Simulation summary

crystal & functional & remark & hole barrier [eV] \\
\hline
a-Mg$_{0.6}$Al$_{0.4}$O$_{1.2}$/4H-SiC interface & r2SCAN with hybrid band edges & a learned potential made the glass & 2.837 \\
a-Zr$_{0.8}$Mg$_{0.2}$O$_{1.8}$/GaN interface & r2SCAN with hybrid band edges & a learned potential made the glass & 1.102 \\
largely disordered Tc3Ba on amorphous Al2O3 with 7 O/nm² between them & r2SCAN with HSE06 band edges & a learned potential made the glass; doubtful & 5.117 \\
crystalline MoNbN2 on amorphous ZrO2 with 4.5 O/nm² between them & r2SCAN with HSE06 band edges & a learned potential made the glass; doubtful & 3.127 \\
crystalline Ti$_3$MoN$_4$/a-HfO$_2$ & r2SCAN with HSE06 band edges & a learned potential made the glass; doubtful & 4.153 \\
crystalline HfMo/a-ZrO$_2$, interfacial oxygen 4.5 nm⁻² & r2SCAN with HSE06 band edges & a learned potential made the glass; doubtful & 4.269 \\
P63/mmc Ru2B3(10-12) on P21/c Bi2O3(010) & r2SCAN+rVV10 with HSE06 band edges & this method failed a lab check: a barrier's change between two metals on one substrate & 1.99 \\
Mg3Al on amorphous Al2O3 & r2SCAN with HSE06 band edges & a learned potential made the glass; doubtful & 5.014 \\